{"compound": "vapor-phase elimination of atomic I from NiOI to give NiO", "method": "B2GP-PLYP-D3(BJ)//ωB97X-D3(BJ)", "remark": "not checked against measurements; spin-contaminated", "bond dissociation energy at 0 K [eV]": 2.57}
{"compound": "vapor-phase elimination of atomic H from SeH(SiH₃) to give Se(SiH₃)", "method": "PBE0-D3(BJ)//ωB97X-D3(BJ)", "remark": "not checked against measurements", "bond dissociation energy at 0 K [eV]": 3.18}